Relaxed structures from a DFT study of Ga on In's site at the In core of the 30° Shockley partial in InP (F-43m)

They can include metastable forms and reference structures, such as a clean host or a free molecule. Learned potentials proposed many of the starting structures, and made any amorphous part.

The defect in the perfect supercell (GaIn287P288), relaxed in r2SCAN:
576
Lattice="21.7031 -20.4618 0 21.7031 20.4618 0 0 0 16.707" pbc="T T T"
P 21.703 -17.904 0
In 24.115 -17.05 -0.001
P 16.881 -14.498 0
P 24.118 -14.492 -0.001
In 19.292 -13.643 0
In 26.53 -13.638 -0.001
P 12.058 -11.086 0
P 19.294 -11.084 0
P 26.534 -11.08 -0.001
In 14.469 -10.232 0
In 21.705 -10.23 0
P 14.469 -7.674 0
P 21.708 -7.672 0
In 9.645 -6.822 0
In 16.881 -6.821 0
In 24.121 -6.82 0
P 9.645 -4.263 0
P 16.88 -4.262 0
P 24.116 -4.262 0
P 38.58 -4.264 0.001
In 4.822 -3.41 0
In 12.057 -3.41 0
In 19.292 -3.409 0
In 26.528 -3.41 0
P 4.822 -0.852 0
P 12.057 -0.852 0
P 19.291 -0.85 0.001
P 26.526 -0.853 0.001
P 40.992 -0.855 0
In -0.002 0 -0.001
In 7.234 0.001 0
In 14.468 0.001 0
In 21.703 0.001 0.001
In 28.938 -0.001 0
P 36.172 2.549 -0.001
P 7.235 2.56 0
P 14.468 2.56 0
P 21.702 2.559 0.001
P 28.938 2.556 0
In 9.646 3.413 -0.001
In 16.879 3.415 0.001
In 24.114 3.411 0.001
In 31.351 3.404 0
In 38.582 3.406 -0.001
P 9.647 5.972 0
P 16.878 5.974 0.001
P 24.114 5.969 0.001
P 31.35 5.963 0
In 12.058 6.825 -0.001
In 19.291 6.823 0
In 26.526 6.82 0.001
In 33.761 6.818 0
P 12.057 9.382 0.001
P 19.289 9.38 0.001
P 26.525 9.378 0.001
In 21.701 10.231 0
In 28.937 10.229 0
P 21.697 12.789 0
P 28.936 12.787 0
In 24.11 13.641 0.001
P 24.113 16.199 0
In 19.288 17.05 -0.001
In 34.965 -6.82 2.049
In 20.498 -17.051 2.088
P 20.499 -14.493 2.088
P 27.732 -14.494 2.088
In 15.675 -13.644 2.088
In 22.911 -13.64 2.088
P 15.676 -11.085 2.088
P 22.913 -11.082 2.088
P 30.144 -11.083 2.089
In 10.852 -10.232 2.089
In 18.087 -10.231 2.088
In 25.326 -10.229 2.087
P 10.851 -7.674 2.089
P 18.088 -7.673 2.088
P 25.336 -7.671 2.084
P 32.557 -7.674 2.088
In 13.263 -6.821 2.089
In 20.501 -6.82 2.088
In 27.753 -6.821 2.078
P 6.028 -4.264 2.089
P 13.263 -4.263 2.089
P 20.498 -4.261 2.089
P 27.736 -4.264 2.087
P 34.968 -4.265 2.088
In 8.439 -3.41 2.088
In 15.675 -3.41 2.089
In 22.91 -3.41 2.089
In 30.147 -3.413 2.087
In 37.378 -3.41 2.089
P 1.204 -0.854 2.088
P 8.44 -0.852 2.088
P 15.674 -0.851 2.089
P 22.909 -0.852 2.089
P 30.146 -0.856 2.087
P 37.378 -0.853 2.089
In 3.615 -0.001 2.088
In 10.851 0.002 2.088
In 18.085 0.003 2.089
In 25.321 0 2.089
In 32.563 -0.019 2.078
In 39.789 0 2.089
P 32.559 2.543 2.084
P 3.617 2.557 2.088
P 10.852 2.56 2.088
P 18.084 2.562 2.09
P 25.32 2.558 2.089
P 39.79 2.557 2.088
In 6.028 3.411 2.088
In 13.263 3.414 2.088
In 20.497 3.412 2.089
In 27.732 3.409 2.089
In 34.967 3.405 2.087
P 13.262 5.972 2.088
P 20.496 5.97 2.09
P 27.732 5.967 2.089
P 34.967 5.963 2.088
In 8.44 6.821 2.089
In 15.667 6.841 2.08
In 22.908 6.821 2.089
In 30.144 6.817 2.089
P 15.659 9.405 2.069
P 22.906 9.379 2.09
P 30.143 9.376 2.089
In 10.852 10.231 2.089
In 18.078 10.237 2.085
In 25.318 10.231 2.089
P 18.056 12.794 2.069
P 25.316 12.789 2.089
In 20.475 13.641 2.08
In 27.729 13.64 2.089
P 20.493 16.199 2.088
In 22.905 17.05 2.088
P 21.703 -17.904 4.177
In 24.115 -17.051 4.177
P 16.882 -14.494 4.177
P 24.115 -14.493 4.177
In 19.293 -13.641 4.176
In 26.527 -13.641 4.177
P 12.058 -11.086 4.177
P 19.294 -11.083 4.176
P 26.528 -11.083 4.177
In 14.47 -10.232 4.177
In 21.706 -10.23 4.176
In 28.939 -10.231 4.177
P 14.47 -7.674 4.177
P 21.71 -7.672 4.175
P 28.942 -7.673 4.176
In 9.644 -6.822 4.178
In 16.883 -6.82 4.177
In 24.124 -6.821 4.173
In 31.353 -6.821 4.177
P 9.645 -4.264 4.177
P 16.881 -4.262 4.177
P 24.117 -4.263 4.176
P 31.351 -4.264 4.177
P 38.582 -4.263 4.178
In 4.82 -3.412 4.177
In 12.057 -3.41 4.177
In 19.292 -3.408 4.178
In 26.529 -3.412 4.176
In 33.763 -3.414 4.177
P 4.822 -0.854 4.177
P 12.057 -0.852 4.177
P 26.529 -0.854 4.176
P 33.763 -0.857 4.176
P 40.995 -0.852 4.177
P 19.291 -0.849 4.178
In 0 0 4.177
In 7.233 -0.001 4.177
In 14.468 0.002 4.177
In 21.703 0.001 4.178
In 28.941 -0.002 4.176
In 36.173 -0.001 4.177
P 7.234 2.557 4.177
P 14.468 2.561 4.177
P 21.702 2.56 4.178
P 28.939 2.556 4.176
P 36.173 2.557 4.177
In 9.645 3.41 4.177
In 16.877 3.421 4.175
In 24.114 3.411 4.178
In 31.353 3.402 4.173
In 38.584 3.41 4.177
P 9.645 5.968 4.177
P 16.872 5.982 4.171
P 24.113 5.969 4.178
P 31.351 5.961 4.175
In 12.056 6.822 4.177
In 19.287 6.826 4.176
In 26.526 6.82 4.178
In 33.762 6.818 4.176
P 12.057 9.379 4.178
P 19.284 9.384 4.174
P 26.524 9.378 4.178
In 14.466 10.238 4.173
In 21.697 10.233 4.176
In 28.937 10.228 4.178
P 14.46 12.795 4.157
P 21.688 12.791 4.171
P 28.935 12.787 4.178
In 16.873 13.642 4.173
In 24.103 13.64 4.175
P 24.111 16.198 4.177
In 19.29 17.052 4.177
In 20.498 -17.051 6.265
P 20.498 -14.493 6.265
P 27.732 -14.494 6.265
In 15.676 -13.642 6.265
In 22.91 -13.641 6.265
P 15.677 -11.084 6.265
P 22.911 -11.083 6.265
P 30.143 -11.084 6.266
In 10.852 -10.233 6.265
In 18.089 -10.23 6.265
In 25.322 -10.231 6.266
P 10.851 -7.675 6.265
P 18.091 -7.672 6.265
P 25.325 -7.673 6.266
P 32.557 -7.674 6.266
In 13.264 -6.821 6.265
In 20.504 -6.82 6.265
In 27.736 -6.821 6.266
In 34.968 -6.822 6.266
P 6.026 -4.264 6.265
P 13.263 -4.263 6.265
P 20.499 -4.262 6.265
P 27.734 -4.264 6.266
P 34.968 -4.265 6.266
In 8.438 -3.412 6.265
In 15.675 -3.409 6.265
In 22.912 -3.411 6.266
In 30.145 -3.411 6.266
In 37.378 -3.41 6.266
P 1.205 -0.853 6.265
P 8.439 -0.853 6.265
P 15.674 -0.85 6.265
P 22.911 -0.853 6.266
P 30.145 -0.854 6.266
P 37.378 -0.853 6.266
In 3.617 0 6.265
In 10.851 0 6.265
In 18.084 0.008 6.265
In 25.323 -0.001 6.266
In 32.557 -0.003 6.266
In 39.789 0 6.265
P 3.617 2.557 6.265
P 10.851 2.558 6.265
P 18.081 2.568 6.266
P 25.322 2.557 6.266
P 32.557 2.554 6.266
P 39.79 2.558 6.265
In 6.028 3.41 6.265
In 13.262 3.412 6.266
In 20.495 3.415 6.266
In 27.734 3.408 6.266
In 34.968 3.409 6.266
P 13.262 5.97 6.266
P 20.492 5.973 6.266
P 27.733 5.966 6.266
P 34.968 5.967 6.265
In 8.44 6.82 6.265
In 15.671 6.828 6.266
In 22.905 6.823 6.266
In 30.146 6.814 6.265
P 15.668 9.386 6.266
P 22.902 9.381 6.266
P 30.144 9.373 6.265
In 10.851 10.23 6.266
In 18.081 10.234 6.266
In 25.315 10.231 6.266
P 18.076 12.792 6.266
P 25.309 12.789 6.266
In 20.489 13.642 6.266
In 27.724 13.639 6.265
P 20.495 16.199 6.266
In 22.907 17.051 6.265
P 21.703 -17.904 8.354
In 24.115 -17.051 8.354
P 16.882 -14.494 8.354
P 24.115 -14.493 8.354
In 19.293 -13.641 8.354
In 26.527 -13.641 8.354
P 12.058 -11.086 8.354
P 19.294 -11.083 8.354
P 26.528 -11.083 8.354
In 14.47 -10.232 8.354
In 21.706 -10.23 8.355
In 28.939 -10.231 8.354
P 14.47 -7.674 8.354
P 21.71 -7.672 8.355
P 28.942 -7.673 8.355
In 9.644 -6.822 8.353
In 16.883 -6.82 8.353
In 24.124 -6.821 8.358
In 31.353 -6.821 8.355
P 9.645 -4.264 8.354
P 16.881 -4.262 8.353
P 24.117 -4.263 8.355
P 31.351 -4.264 8.354
P 38.582 -4.263 8.354
In 4.82 -3.412 8.354
In 12.057 -3.41 8.354
In 19.292 -3.408 8.353
In 26.529 -3.412 8.355
In 33.763 -3.414 8.355
P 4.822 -0.854 8.354
P 12.057 -0.852 8.354
P 26.529 -0.854 8.355
P 33.763 -0.857 8.355
P 40.995 -0.852 8.354
P 19.291 -0.849 8.352
In 0 0 8.354
In 7.233 -0.001 8.354
In 14.468 0.002 8.354
In 21.703 0.001 8.353
In 28.941 -0.002 8.355
In 36.173 -0.001 8.354
P 7.234 2.557 8.354
P 14.468 2.561 8.354
P 21.702 2.56 8.353
P 28.939 2.556 8.355
P 36.173 2.557 8.354
In 9.645 3.41 8.354
In 16.877 3.421 8.356
In 24.114 3.411 8.353
In 31.353 3.402 8.358
In 38.584 3.41 8.354
P 9.645 5.968 8.354
P 16.872 5.982 8.36
P 24.113 5.969 8.353
P 31.351 5.961 8.355
In 12.056 6.822 8.354
In 19.287 6.826 8.355
In 26.526 6.82 8.353
In 33.762 6.818 8.355
P 12.057 9.379 8.354
P 19.284 9.384 8.357
P 26.524 9.378 8.353
In 14.466 10.238 8.358
In 21.697 10.233 8.355
In 28.937 10.228 8.353
P 14.46 12.795 8.376
P 21.688 12.791 8.36
P 28.935 12.787 8.352
In 16.873 13.642 8.358
In 24.103 13.64 8.356
P 24.111 16.198 8.354
In 19.29 17.052 8.354
In 20.498 -17.051 10.442
P 20.499 -14.493 10.442
P 27.732 -14.493 10.442
In 15.675 -13.644 10.443
In 22.911 -13.64 10.443
P 15.676 -11.085 10.442
P 22.913 -11.082 10.443
P 30.144 -11.083 10.443
In 10.852 -10.232 10.442
In 18.087 -10.231 10.442
In 25.326 -10.229 10.444
P 10.851 -7.674 10.442
P 18.088 -7.673 10.442
P 25.336 -7.671 10.447
P 32.557 -7.674 10.444
In 13.263 -6.821 10.442
In 20.5 -6.82 10.442
P 6.028 -4.264 10.442
P 13.263 -4.263 10.442
P 20.498 -4.261 10.442
P 27.736 -4.264 10.445
P 34.968 -4.265 10.444
In 8.439 -3.41 10.442
In 15.675 -3.41 10.442
In 22.91 -3.41 10.442
In 30.147 -3.413 10.444
In 37.378 -3.41 10.442
P 1.204 -0.854 10.443
P 8.44 -0.852 10.442
P 15.674 -0.851 10.442
P 22.909 -0.852 10.442
P 30.146 -0.856 10.445
P 37.378 -0.853 10.443
In 3.615 -0.001 10.442
In 10.851 0.002 10.442
In 18.085 0.003 10.441
In 25.321 0 10.442
In 39.789 0 10.442
P 32.559 2.543 10.447
P 3.617 2.557 10.442
P 10.852 2.56 10.443
P 18.084 2.562 10.441
P 25.32 2.558 10.442
P 39.79 2.557 10.442
In 6.028 3.411 10.442
In 13.263 3.414 10.443
In 20.497 3.412 10.442
In 27.732 3.409 10.442
In 34.967 3.405 10.444
P 13.262 5.972 10.443
P 20.495 5.97 10.442
P 27.732 5.967 10.442
P 34.967 5.963 10.443
In 8.44 6.821 10.442
In 22.908 6.821 10.442
In 30.144 6.817 10.442
P 22.906 9.379 10.442
P 30.143 9.376 10.442
In 10.852 10.231 10.442
In 18.077 10.237 10.447
In 25.318 10.231 10.442
P 25.316 12.788 10.442
In 27.729 13.64 10.441
P 20.493 16.198 10.443
In 22.905 17.05 10.443
In 27.753 -6.822 10.453
In 34.965 -6.82 10.484
In 32.563 -0.019 10.453
In 15.667 6.842 10.451
P 15.659 9.405 10.462
P 18.056 12.794 10.462
In 20.475 13.641 10.451
P 21.703 -17.904 12.531
In 24.115 -17.05 12.531
P 16.881 -14.498 12.531
P 24.118 -14.492 12.531
In 19.292 -13.643 12.531
In 26.53 -13.638 12.532
P 12.058 -11.086 12.53
P 19.294 -11.084 12.531
P 26.534 -11.08 12.532
In 14.469 -10.232 12.53
In 21.705 -10.23 12.531
In 28.946 -10.226 12.534
P 14.469 -7.674 12.53
P 21.708 -7.672 12.531
P 28.973 -7.669 12.543
In 9.645 -6.822 12.53
In 16.881 -6.821 12.53
In 24.121 -6.82 12.531
P 9.645 -4.263 12.53
P 16.88 -4.262 12.53
P 24.116 -4.262 12.531
P 31.352 -4.265 12.533
P 38.58 -4.264 12.531
In 4.822 -3.41 12.53
In 12.057 -3.41 12.53
In 19.292 -3.409 12.53
In 26.528 -3.41 12.531
P 4.822 -0.852 12.531
P 12.057 -0.852 12.53
P 19.291 -0.85 12.53
P 26.526 -0.853 12.531
P 33.768 -0.887 12.543
P 40.992 -0.855 12.531
In -0.002 0 12.531
In 7.234 0.001 12.531
In 14.468 0.001 12.53
In 21.703 0.001 12.53
In 28.938 -0.001 12.531
In 36.17 -0.01 12.534
P 36.172 2.549 12.532
P 7.235 2.56 12.531
P 14.468 2.56 12.53
P 21.702 2.559 12.53
P 28.938 2.556 12.531
In 9.646 3.413 12.531
In 16.879 3.415 12.53
In 24.114 3.411 12.53
In 31.351 3.404 12.531
In 38.582 3.406 12.531
P 9.647 5.972 12.531
P 16.878 5.974 12.531
P 24.114 5.969 12.53
P 31.35 5.963 12.531
In 12.058 6.825 12.532
In 19.291 6.823 12.531
In 26.526 6.82 12.53
In 33.761 6.818 12.531
P 12.057 9.382 12.531
P 19.289 9.38 12.53
P 26.525 9.378 12.53
In 21.701 10.231 12.531
In 28.937 10.229 12.53
P 21.697 12.789 12.531
P 28.936 12.787 12.53
In 24.11 13.641 12.53
P 24.113 16.199 12.531
In 19.288 17.05 12.532
In 31.394 -6.819 12.553
In 33.775 -3.453 12.553
In 14.453 10.271 12.556
In 16.838 13.643 12.556
P 14.396 12.841 12.654
In 20.492 -17.058 14.619
P 20.497 -14.498 14.619
P 27.743 -14.483 14.619
In 15.675 -13.643 14.619
In 22.909 -13.642 14.619
P 15.675 -11.085 14.619
P 22.912 -11.084 14.619
P 30.17 -11.059 14.619
In 10.852 -10.233 14.619
In 18.087 -10.231 14.619
In 25.324 -10.23 14.619
In 32.585 -10.193 14.619
P 10.851 -7.674 14.619
P 18.088 -7.673 14.619
P 25.33 -7.672 14.619
P 32.7 -7.622 14.62
In 13.263 -6.821 14.619
In 20.5 -6.82 14.619
In 27.743 -6.821 14.619
Ga 34.967 -6.82 14.62
P 34.967 -4.417 14.62
P 6.028 -4.264 14.619
P 13.263 -4.263 14.619
P 20.498 -4.262 14.619
P 27.733 -4.263 14.619
In 37.352 -3.451 14.62
In 8.439 -3.41 14.619
In 15.675 -3.41 14.619
In 22.91 -3.41 14.619
In 30.144 -3.411 14.619
P 1.206 -0.851 14.619
P 8.44 -0.852 14.619
P 15.674 -0.851 14.619
P 22.909 -0.852 14.619
P 30.144 -0.854 14.619
P 37.364 -0.886 14.619
In 3.618 0.003 14.619
In 10.851 0.001 14.619
In 18.085 0.003 14.619
In 25.32 0 14.619
In 32.559 -0.011 14.619
In 39.776 -0.017 14.619
P 32.557 2.548 14.619
P 39.784 2.544 14.619
P 3.621 2.562 14.619
P 10.851 2.559 14.619
P 18.084 2.562 14.619
P 25.32 2.558 14.619
In 6.033 3.418 14.619
In 13.263 3.412 14.619
In 20.497 3.412 14.619
In 27.732 3.409 14.619
In 34.967 3.406 14.619
P 13.263 5.97 14.619
P 20.496 5.969 14.619
P 27.732 5.967 14.619
P 34.967 5.964 14.619
In 8.452 6.84 14.619
In 15.673 6.826 14.619
In 22.908 6.821 14.619
In 30.144 6.817 14.619
P 15.673 9.383 14.619
P 22.907 9.379 14.619
P 30.143 9.376 14.619
In 18.085 10.232 14.619
In 25.319 10.231 14.619
P 18.081 12.789 14.619
P 25.316 12.789 14.619
In 20.493 13.642 14.619
In 27.729 13.64 14.619
P 20.496 16.199 14.619
In 22.908 17.052 14.619
P 14.396 12.841 16.587
In 28.946 -10.226 16.705
P 28.972 -7.669 16.696
In 31.394 -6.819 16.686
P 31.352 -4.264 16.705
In 33.774 -3.452 16.686
P 33.768 -0.887 16.696
In 36.171 -0.01 16.705
In 14.453 10.27 16.683
In 16.839 13.643 16.683
